First-principles data

r²SCAN+rVV10 on rev-vdW-DF2 geometries gives an ordered monolayer of the carboxylic acid C12H22O2 (R-COOH → RCOO* + ½ H2, R = undec-10-enyl) on bare Ir(111) (remark: not checked against measurements; a thicker slab probably binds a little more strongly; a small difference, which magnifies errors) a ΔE per added molecule (3.93 → 4.49 molecules/nm², ΔE < 0 favorable) of -2.2 eV and a ΔE per added molecule (4.49 → 5.24 molecules/nm², ΔE < 0 favorable) of -1.4 eV.

r²SCAN predicts that a N interstitial in titanium carbide (TiC) (Fm-3m) (most stable site, N replaces C and kicks it off its lattice site, N bonded to 6 Ti, displaced C off-lattice) has a QTAIM atomic charge q(N) of -1.69 e and a volume of the N atom's Bader basin of 11.3 Å³.

PBEsol ΔSCF on HSE06 geometries gives an O atom (bonded to 1 Si at 1.61 Å and 2 Hf at 2.15 to 2.32 Å; 3.3 Å from the defect's centre; 0.4 Å into the amorphous HfO2 from the SiO2/HfO2 interface nearest the channel's lower face) at Si on Hf's site (charge 0; 1.9 Å into the amorphous HfO2 from the SiO2/HfO2 interface nearest the channel's lower face) in a stack of HfO2/SiO2 on a (001)-oriented silicon substrate (remark: atoms' shifts narrowly missed their lab check; one small model of the interface; includes a wider rearrangement of the stack; includes this model's interface dipole) a shift in the oxygen 1s binding energy from its average in the interior of the amorphous SiO2 on the channel's upper face in the structure without the defect of -0.96 eV, an O 1s shift, initial-state part, relative to the mean line inside the defect-free amorphous SiO2 on the upper face of the channel of -0.34 eV and a screening contribution to the O 1s CLS vs. the mean line in defect-free amorphous SiO2 on the upper face of the channel of -0.62 eV.

r²SCAN on r²SCAN+rVV10 geometries predicts that 2H-WS2 (P63/mmc) with Si on 2.08% of the S sites (7.7×10²⁰ cm⁻³) (bulk layered crystal, periodic array of neutral dopants, at the undoped r2SCAN+rVV10 lattice, no spin-orbit coupling) (remark: not checked against measurements; the valence band edge is ill-defined) has an energy of the lowest VBM-derived level in the doped crystal relative to the undoped VBM of -0.272 eV, a lowest-sublevel spectral weight of the split valence band edge Ev of 44 %, a shift of the second-lowest VBM sublevel (doped − undoped) of 0.340 eV and a spectral weight of the second-lowest VBM-derived level of 54 %.

LC-ωPBE-D3(BJ)/SMD//B3LYP-D4 with no outer waters predicts that the aqueous conversion of [Cu(C8H4O4)(H2O)2]⁻ (T-shaped, singlet, ligand bound by 1 carboxyl O) to [Cu(C8H4O4)(H2O)]⁻ (linear, singlet, ligand bound by 1 carboxyl O) (balanced by liquid water; ligand, in any protonation state: phthalate) (remark: not checked against measurements) has a standard Gibbs free energy change at 25 °C of -7.7 kJ/mol.

r²SCAN predicts that the Mn-Cl pair (Mn on Cu's site and Cl on Cu's site) in Cu (Fm-3m) (108-site supercell) (remark: not checked against measurements; only an order of magnitude, with no vibrational entropy) has a log₁₀ Keq for the pairing reaction X + Y ⇌ XY at 100 °C (dilute limit, concentrations normalized per host atom) of 2.3 and a log₁₀ Keq for the pairing reaction X + Y ⇌ XY at 400 °C (dilute limit, concentrations normalized per host atom) of 2.0.

r²SCAN gives a Zn atom (bonded to 4 O; 3.39 Å from the defect) at an O vacancy (charge +2; the missing O was bonded to 4 Zn; nearest metals Zn at 2.1 Å, Zn at 2.4 Å, Zn at 2.5 Å, Zn at 2.5 Å and Zn at 3.0 Å) in amorphous Ga-Zn mixed oxide with a molar Ga-to-Zn ratio of 1:5 (remark: such values missed their lab check; a learned potential made the glass) a ⁶⁷Zn quadrupole coupling constant (C_Q) of 34.1 MHz and a quadrupolar asymmetry of 0.45.

r²SCAN ΔSCF on r²SCAN+rVV10 geometries predicts that an O atom (in a molecule with no bond to the surface; bonded to H and O; accepting an H bond from O) of intact adsorbed H2O2 on hydroxylated (0001) surface of α-Al2O3 with a bridging OH density of 15.3 nm⁻² (adsorbed at an areal density of 0.73/nm²) (remark: less sure, as electrons probably drifted into a level that the hole pulls down) has an O 1s BE (vs. E_vac of the adsorbate-free surface, one-point calibration to experiment) of 539.06 eV, an O 1s chemical shift referenced to the substrate's own O 1s line of 4.82 eV and a final-state component of the O 1s CLS (referenced to the substrate line) of 1.17 eV.

HSE predicts that a Zn-on-Sn substitution in rutile tin dioxide (charge 0, spin 1, about C2v symmetry, nucleus: Sn with 6 O at 1.99 to 2.16 Å, 2.16 Å from the atom with the most spin, mean of 2 alike) (remark: a lower, rearranged state exists; the isotropic part lacks core polarization) has a Fermi contact term of the ¹¹⁹Sn hyperfine interaction of 62.1 MHz and an axial component b of the tin-119 hyperfine tensor (A∥ = A_iso + 2b) of 3.18 MHz.

r²SCAN predicts that an In atom (bonded to 6 O; 3.65 Å from the defect) at interstitial H (charge -1; as a hydroxyl; nearest metals Ga at 2.3 Å, Ga at 2.3 Å, Ga at 2.7 Å, In at 2.8 Å and In at 2.9 Å) in amorphous InGaZnO_x (In/Ga/Zn molar ratio 2/3/1) (remark: such values missed their lab check, which had only other elements; a learned potential made the glass; metals trap two of the electrons, and in HSE06 such forms are almost never as stable as charge +1) has a ¹¹⁵In NQCC (C_Q) of 192 MHz and a quadrupolar asymmetry of 0.88.

LAK with a full core hole on r²SCAN geometries gives an O atom (of a hydroxyl; neighbours Ga at 1.85 Å (which has 4 O), Zn at 2.18 Å (5 O); H at 0.972 Å; 0.97 Å from the defect) at interstitial H (charge +1; as a hydroxyl; nearest metals Ga at 2.4 Å, Zn at 2.5 Å, Ga at 3.1 Å, In at 3.2 Å and Zn at 3.7 Å) in amorphous InGaZnO_x (In/Ga/Zn molar ratio 3/2/1) (smeared by 1 eV, energy axis anchored to the peak position measured for ZnO) (remark: such values missed their lab check; a learned potential made the glass) an O K-edge absorption threshold (taken at a cross-section of 0.25 Mb) of 533.43 eV, a centre of gravity of the oxygen K-edge X-ray absorption spectrum over 528–548 eV of 538.90 eV and a position of the only O K-edge absorption peak of 536.2 eV.

HSE06+D3(BJ) gives F at an N vacancy near the interface of hexagonal BN with monolayer MoS2 (1.8 Å into the h-BN from interface 1) (remark: one site in one model) a spin-only total magnetic moment of the supercell, charge state +2 of 0.00 μB, a shortest bond length of the F atom, to B, charge state +2 of 1.504 Å and a net atomic charge on the F atom from IAO population analysis, charge state +2 of -0.16 e.

HSEsol predicts that an As-on-Si substitution next to a Mg-on-Si substitution in low quartz (silica) (energetically preferred configuration in each charge state) (remark: not checked against measurements) has an acceptor level (-/0) above Ev of 2.12 eV, a pressure coefficient of the energy separation from the VBM up to the (0/-1) level of -55 meV/GPa and a ∂(E_CBM − ε(0/-1))/∂P of 159 meV/GPa.

HSE predicts that a S-on-N substitution next to a Si-on-Al substitution in wurtzite aluminum nitride (P63mc) (q = +1, S = 1/2, approximate Cs symmetry) has a spin population summed over all Al atoms of 0.26 electrons, a spin population summed over all N atoms of 0.36 electrons, a spin population summed over all S atoms of 0.01 electrons and a spin population summed over all Si atoms of 0.38 electrons.

r²SCAN predicts that 30° Shockley partial dislocation with an O interstitial in carbon (C) (Fd-3m) (Burgers vector 1/6⟨112⟩, line along ⟨110⟩, glide plane (111), core structure: glide set, with its core atoms paired along the line, one defect per 10.1 Å of line) has a dNN(O), bulk, q = 0 of 1.27 Å, a Lowdin charge of O, bulk defect in charge state 0 of -0.30 e and a defect-induced volume change upon relaxation in the bulk, charge 0 of 10.0 Å³.

binary-encounter-Bethe (BEB) theory on G0W0 levels//ωB97X-D3(BJ) gives gaseous Cu(CO) (name: carbonylcopper) (remark: not checked against measurements) a peak electron-impact TICS of 7.56 Å² and an electron energy at the peak of the ionisation cross section of 93 eV.